DFT results

FeAl2O4 (space group I41/amd) by r2SCAN+U -> formation energy -2.86 eV per atom [measured: FeAl2O4 (Fd-3m): formation enthalpy -1966.5 kJ/mol]